First-principles data

At the LDA level, CoNiCu10 (space group C2/m) shows an atomic volume of 11 Å³/atom. According to PBEsol, Ba2SrMn2O8 (space group No. 166) (biaxially strained by -1.5% in the (0001) plane) has a magnetic moment of 0.3 μB/atom.